DFT results

With r²SCAN+U, we obtain for CaCrTi(PO4)3 [R3c] a formation enthalpy of -2.83 eV atom⁻¹.
Calculations on MgIn2GeN4 [I-4, no. 82] with r²SCAN+rVV10 yield a formation enthalpy of -0.43 eV atom⁻¹.
Calculations on lithium titanium oxide (Li2Ti4O9) [P3c1, no. 158] with HSE yield a formation enthalpy of -3.01 eV atom⁻¹.
With r²SCAN, we obtain for hafnium tungsten oxide (HfW6O12) [R-3, no. 148] a formation enthalpy of -2.13 eV atom⁻¹.
Calculations on Fe9Ga2Ge3Te8 [P-6m2, no. 187] with r²SCAN yield a formation enthalpy of -0.14 eV atom⁻¹.
With r²SCAN, we obtain for Rb4ZnGa12Sb4P6 [I-43m] a formation enthalpy of -0.40 eV atom⁻¹.
With GGA-PBEsol, we obtain for Ra2Pd2Au [Cmce] a formation enthalpy of -0.51 eV atom⁻¹.
Calculations on Cs12Li5AuTa6O24 [Cm, no. 8] with r²SCANh yield a formation enthalpy of -2.43 eV atom⁻¹.